| crystal | system | functional | result |
|---|---|---|---|
| P21/c-phase HfO2 with 6.25% of cation sites Gd, 3.12% of cation sites Si and 1.56% of O sites vacant to compensate charge | stress-free, one quasi-random Hf29Gd2SiO63 cell | r2SCAN+rVV10 | ⟨Z*⟩ of Gd 3.94 e; ⟨Z*⟩ of Hf 5.10 e; ⟨Z*⟩ of Si 3.97 e; ⟨Z*⟩ of O -2.54 e |
| tetragonal (P42/nmc) HfO2 with Gd on 6.25% of the cation sites, Ti on 3.12% of the cation sites and compensating vacancies on 1.56% of the O sites | stress-free, one quasi-random Hf29Gd2TiO63 cell | r2SCAN+rVV10 | ⟨Z*⟩ of Gd 4.06 e; ⟨Z*⟩ of Hf 5.24 e; ⟨Z*⟩ of Ti 4.86 e; ⟨Z*⟩ of O -2.62 e |
| gadolinium-doped Hf0.5Zr0.5O2 in the polar Pca2_1 phase, Gd on 6.25% of cation sites with compensating V_O on 1.56% of O sites | (111) film at +3% biaxial strain, one quasi-random Hf15Zr15Gd2O63 cell | r2SCAN+rVV10 | ⟨Z*⟩ of Gd 4.01 e; ⟨Z*⟩ of Hf 5.22 e; ⟨Z*⟩ of Zr 5.29 e; ⟨Z*⟩ of O -2.63 e |
| P21/c-phase Hf0.5Zr0.5O2 with 6.25% of cation sites Gd, 6.25% of cation sites Ga and 3.12% of O sites vacant to compensate charge | stress-free, one quasi-random Hf14Zr14Gd2Ga2O62 cell | r2SCAN+rVV10 | ⟨Z*⟩ of Gd 3.98 e; ⟨Z*⟩ of Hf 5.09 e; ⟨Z*⟩ of Zr 5.22 e; ⟨Z*⟩ of Ga 3.48 e; ⟨Z*⟩ of O -2.57 e |